| Formula | Space group | Theory | Mean density of states in a window of roughly ±0.2 eV centred on EF [states/eV per atom] | Average vF [10⁵ m/s] |
|---|---|---|---|---|
| ordered Hf0.5Zr0.5Cu | P4mm | TASK | 0.507 | 4.971 |